Simulation summary

ordered Ba₀.₅Ca₀.₅HfO₃ (No. 123) was studied in DFT (r2SCAN) (remark: doubtful: it includes the strain energy of another functional's geometry), where its formation energy equals -3.66 eV per atom.

Ca₂Mn₂N (No. 123) (-1% biaxial strain in the (001) plane) was studied in DFT (PBE), where its density of states within about 0.4 eV of the Fermi level equals 0.785 states/eV per atom, its energy relative to the unstrained cell equals 1.304 meV/atom and its mean in-plane stress, positive in tension equals -1.112 GPa.

Within DFT (PBEsol), ZrSi3O8 (Cmmm) is found to have a volume of 9.1 Å³ per atom.

ordered Ge₀.₂₅Si₀.₇₅C (No. 38) (on the lattice of SnSi3C4) was studied in GFN1-xTB (tight binding), where its calculated band gap equals 1.94 eV.